First-principles data

At the LDA level, a parallel bilayer of WSi2N4 in AbBcBbA AbBcBbA stacking (εxx = εyy = -2%, atomic planes listed from the bottom, A/B/C for anions and a/b/c for cations) (remark: not checked against measurements) shows a ΔE w.r.t. AbBcBbA BcCaCcB stacking of 35.65 meV per unit cell and a vertical separation between the closest atomic planes of neighboring layers of 3.584 angstrom.
According to rev-vdW-DF2, a bilayer of WSiGeN4 (N-Si-N-W-N-Ge-N from the bottom) on MoSi2N4 midway between AbBcBbA BcCaCcB and AbBcBbA CaAbAaC stacking (site order bottom to top, uppercase = anion, coherently strained layers) (remark: not checked against measurements) has a ΔE w.r.t. AbBcBbA BcCaCcB stacking of 12.27 meV per unit cell, a vertical separation between the closest atomic planes of neighboring layers of 3.079 angstrom and an out-of-plane potential difference (top minus bottom, in vacuum) of -547.5 mV.
According to HSE06-D3(BJ) on r²SCAN+rVV10 geometries, a bilayer of WSiGeN4 (N-Ge-N-W-N-Si-N from the bottom) on WSi2N4 in AbBcBbA AbBcBbA stacking (site order bottom to top, uppercase = anion, coherently strained layers) (remark: not checked against measurements; sensitive to the layer spacing, which this method didn't relax) has a ΔE w.r.t. AbBcBbA BcCaCcB stacking of 98.68 meV per unit cell.